DFT results

When a Si dangling bond (backed by two Si and one O) near the interface of HfSiO4 on Si(001) (0.7 Å into the Si from interface 1, the upper (001) face of Si against HfSiO4, total charge 0, reaction: among the atoms of Si• + HCl, a step that breaks O-Hf and O-H and forms Si-H and Si-Cl) is calculated with HISS + transition-state theory with a kT/h prefactor (remark: one path at one site in one model; a more direct path may be much lower; not checked against measurements), the log10 of the reverse-reaction rate per second with zero-point vibrational energy correction, 125 °C is -3.9 and the log10 of the reverse-reaction rate per second with zero-point vibrational energy correction, 400 °C is 3.2.